{"compound": "GeSi2O6", "space_group": "C222, No. 21", "system": "under biaxial strain of +2% in the (100) plane", "method": "HSE06@PBE", "computed bandgap [eV]": 6.13}
{"compound": "WMo3SeTe7", "space_group": "P3m1", "method": "revPBE", "computed bandgap [eV]": 0.48}
{"compound": "LaY3N4", "space_group": "Cmmm, No. 65", "system": "under biaxial strain of +1% in the (001) plane", "method": "PBE", "remark": "doubtful: the gap is so narrow that the bands may be crossed or inverted", "computed bandgap [eV]": 0.04}
{"compound": "SnGeSi2O8", "space_group": "C2, No. 5", "system": "+1.6% [100] uniaxial strain, lateral dimensions fixed", "method": "PBEsol", "computed bandgap [eV]": 3.38}